Formula & Case & Theory & Vertical position of Cl above the clean surface's outermost atoms [Å] & Nearest-neighbor Cl–Ta distance [Å] & Partial charge on Cl from Bader analysis [e] \\
\hline
atomic Cl on the N-terminated ε-TaN(10-11) surface & Cl at its most stable site, 1.2 atoms/nm² & rev-vdW-DF2 & 1.30 & 2.46 & -0.63 \\